monoclinic Ga<sub>7</sub>SeN<sub>8</sub> (Cm, monoclinic), far pair by MACE-MPA-0 (machine-learned potential) (remark: doubtful) -> interaction energy of the pair (negative for attraction) -0.157 eV
monoclinic YFe<sub>2</sub>O<sub>4</sub> (P2/m, monoclinic), Co<sub>Fe</sub> center, 1 in 8 by HISS (remark: doubtful: the cells may differ in a second way, such as a distortion that only some of them made, so their differences needn't come from the stated change) -> calculated widest gap near the Fermi level 2.506 eV, calculated gap between filled and empty levels 2.506 eV, largest spin moment on one atom 4.122 μB